Calculated properties

Within mBJ, rock-salt tin(II) telluride (+1% [111] uniaxial strain) is found to have an optical transition energy (median) of 1.576 eV.
Within DFT-r2SCAN, TaRu₄Au (No. 216) (in the unit cell of TaFe₄Au) is found to have a DOS near EF (about ±0.2 eV) of 1.077 states/eV per atom, a modulus of rigidity (Hill average) of 124.7 GPa, a Hill-averaged Young's modulus of 343.5 GPa, a C11 of 614.0 GPa, a C12 of 392.1 GPa and a C44 of 134.8 GPa.
Mg₂HgZnS₄ (No. 156) was studied in DFT-PBEsol, where its hole effective mass (harmonic mean over directions) equals 0.421 m_0, its modulus of rigidity (Hill average) equals 19.46 GPa, its Hill-averaged Young's modulus equals 52.88 GPa, its C11 equals 88.53 GPa and its C12 equals 50.51 GPa.
Within DFT-PBEsol, NaMnSi₂O₆ pyroxene (in the ferromagnetic phase) is found to have a formation energy per atom of -2.46 eV atom⁻¹.
Within SevenNet-l3i5 (machine-learned potential), ordered W₀.₅Mo₀.₅Pt (No. 123) is found to have a bulk modulus K of 293 GPa.
PbMg₅Se₆ (No. 12) was studied in DFT-r2SCAN (remark: without LO-TO splitting), where its highest-frequency Γ mode without LO–TO splitting equals 292 1/cm.
KNaCu₂S₂ (No. 8) was studied in DFT-r2SCAN, where its average volume per atom equals 19.8 Å³/atom.
CuZrN₂ (No. 156) was studied in RPA@r2SCAN, where its formation energy per atom equals -0.56 eV atom⁻¹.
MgZrPdIn (F-43m) was studied in DFT-PBEsol, where its average volume per atom equals 18.9 Å³/atom.
Within PET-MAD-S 1.6 (machine-learned potential), NaSr₃Pd (No. 107) is found to have a bulk modulus K of 14 GPa.
PbHg₂S₂Se (No. 36) was studied in DFT-PBEsol, where its hole effective mass (harmonic mean over directions) equals 1.271 m_0.
Within RPA@r2SCAN, TiTaNb (No. 156) (remark: doubtful: it includes the strain energy of another functional's geometry) is found to have a formation energy per atom of 0.05 eV atom⁻¹.
Within SevenNet-l3i5 (machine-learned potential), PdPb₃P₄ (No. 121) is found to have an average volume per atom of 27.4 Å³/atom.
WMoAuAl₅ (No. 25) was studied in DFT-r2SCAN, where its average volume per atom equals 15.1 Å³/atom.
Within HISS, UAl2 (Fd-3m) (+2% uniaxial strain along [001]) is found to have a calculated bandgap energy of 0.00 eV. In experiments on unstrained UAl2 (Fd-3m), the band gap is 0 eV (a metal, no gap).
PtZr₃S₆Se₂ (No. 166) was studied in r2SCAN50, where its calculated bandgap energy equals 3.25 eV.